compound  symmetry  case  method  result
CdAl4Sb4S  Cm, #8  substitutional P on the Sb site (site 2 of 4), 1 out of 12  PBEsol  substitutional energy -0.66 eV
ScHfZr2  Pnma, #62  (001) slab, 19.2 Å thick film  PBEsol  DOS near EF (about ±0.2 eV) 0.989 states/eV per atom
Heusler MnCo2Ge  -  substitutional Sn on the Ge site, 1 out of 8  r2SCAN  lattice parameter along the a axis 5.720 Å; average distance from the dopant site to its 8 nearest neighbors 2.545 Å; ΔV_atom/V_atom 1.840 %
La4H8Br3Cl  Pm, #6  -  HSE06+D3  average bond length from Br to its 7 closest atoms 3.110 Å; average bond length from Cl to its 7 closest atoms 2.977 Å
Al2Ga2NPAs2  C2, #5  -  r2SCAN  average distance between each Ga atom and its closest neighbour 2.056 Å; average distance between each Al atom and its closest neighbour 1.924 Å
Hf4AlGe7  C2, #5  -  HSE06  DOS near EF (about ±0.4 eV) 0.179 states/eV per atom
Ca5Ag  C2/m  (010) surface, 7.7 Å film  vdW-DF2  work function Φ 1.93 eV
ZrS  P4/nmm, #129  (100) slab, 8.9 Å thick film  PBEsol  work function Φ 3.33 eV